formula; functional; remark; thermochemical threshold Eth(0 K) [eV]
dissociative electron attachment to gas-phase WOBr3 yielding WBr3⁻ + O; r2SCAN-D4//ωB97X-D3(BJ); not checked against measurements; 5.33